DFT results

LDA gives the Hg_Ga defect in GaZn5Mn2 in #55 (1-in-4 replacement) (remark: doubtful: it includes the strain energy of another functional's geometry) a ΔE_sub of 0.96 eV.
HSE06 gives the Ga_Cd defect (next to 2 Se and 2 Te) in Cd2MgSeTe2 in #44 (1-in-10 replacement) a ΔE_sub of 1.35 eV.
r²SCAN gives Pt substituting for Cu in AgCuAl6 in Fm-3m (1 in 4) a ΔE_sub of -1.83 eV.
PET-OMat-S (machine-learned potential) predicts that the Mg_Ti defect in Pt7Ti in #12 (1-in-4 replacement) has a ΔE_sub of 1.11 eV.
PBEsol gives Pb substituting for Li in LiCa2NTe in P4/mmm (1 in 6) (remark: doubtful) a ΔE_sub of 2.51 eV.
HSE06 gives the Mg_Ca defect in ZnRuCa in #12 (1-in-12 replacement) a ΔE_sub of -0.04 eV.
HSE06 gives Ge substituting for In (site 2 of 3) in In3PAs2 in P21 (1 in 12) (remark: doubtful: it includes the strain energy of another functional's geometry) a ΔE_sub of 1.51 eV.
r²SCAN gives the Nb_Ta defect in Pd9Ta2Mg in #123 (1-in-8 replacement) a ΔE_sub of 0.22 eV.
TM predicts that the Br_P defect (site 2 of 2) in orthorhombic CdP2 (1-in-16 replacement) (remark: doubtful: it includes the strain energy of another functional's geometry) has a ΔE_sub of 0.06 eV.
PBEsol gives Hg substituting for Zn (site 2 of 2) in Zr4NiZn3 in P4/mmm (1 in 12) a ΔE_sub of 0.27 eV.
PET-OMat-S (machine-learned potential) gives the Sc_Zr defect in Al5Ni2Zr in #12 (1-in-4 replacement) a ΔE_sub of 0.32 eV.
LDA gives P substituting for O in Ba2PtInO6 in Fm-3m (1 in 24) (remark: doubtful: it includes the strain energy of another functional's geometry) a ΔE_sub of 5.45 eV.